formula & symmetry & system & theory & surface energy γ [J/m²] \\
\hline
NbVSe6 & Pm & (201) surface & r²SCAN+rVV10 & 0.24 \\
trigonal Cr$_2$Te$_3$ (2$\bar{1}$$\bar{1}$2) surface & P$\bar{3}$1c & - & r2SCAN & 0.51 \\